CeTiSi (space group P4/nmm) / DFT-PBE / mass density: 5.73 g/cm^3 / decomposition energy (negative if stable): 58 meV per atom / cohesion energy: 5.29 eV atom⁻¹ / total density of states (TDOS) at EF: 1.66 per eV per atom
CsCd3AlTe5 (space group Cm) / DFT-r2SCAN / mass density: 5.20 g/cm^3 / decomposition energy (negative if stable): 67 meV per atom / cohesion energy: 2.56 eV atom⁻¹